DFT results

Q: What does DFT (LDA) give for gallium aluminum arsenide (GaAlAs2) in P3m1?
A: The calculated lowest direct band-gap energy E_dir is 0.742 eV.

Q: What does PET-MAD-S 1.6 (machine-learned potential) give for silver aluminum indium telluride (Ag2AlInTe4) in I-4?
A: The softest optical mode frequency at q = 0 (negative if unstable) is 30.99 cm⁻¹.